{"formula": "amorphous Al2O3 with 7.2 OH per nm²", "case": "reaction OH* + CF3C2H4SH → C3H4F3S* + H2O, 1.11 nm² cell", "xc": "HSE06-D3(BJ)//r2SCAN+rVV10", "remark": "r2SCAN+rVV10 missed its lab check on barriers; a lower path may exist; one patch of a glass that a learned potential made; the slab has a lower form", "activation barrier (from the adsorbed state) [eV]": 0.89, "transition-state energy (relative to the separated reactants) [eV]": -0.09}
{"formula": "otherwise hydrogen-covered (0001) surface of GaN in its (2 × 2) reconstruction with nitrogen adatoms", "case": "reaction Cl* + H* → HCl(g) (recombinative desorption) at an adatom and the nearest rest atom (N-H and Ga-Cl), surface supercell of 1.05 nm²", "xc": "r2SCAN+rVV10", "remark": "this method missed its lab check on barriers; no saddle was found", "activation barrier [eV]": 4.60}